DFT results

Within DFT (PBE), zincblende SiGe in F-43m (remark: doubtful: it includes the strain energy of another functional's geometry) is found to have a relative energy E_rel (reference: I-4m2 structure) of 6.54 meV atom⁻¹. SiGa in Fm-3m was studied in PW91 (remark: doubtful: it includes the strain energy of another functional's geometry), where its relative energy E_rel (reference: I-4m2 structure) equals 42.90 meV atom⁻¹. SnGe in P63mc was studied in DFT (PBE) (remark: doubtful: it includes the strain energy of another functional's geometry), where its relative energy E_rel (reference: I-4m2 structure) equals -122.5 meV atom⁻¹.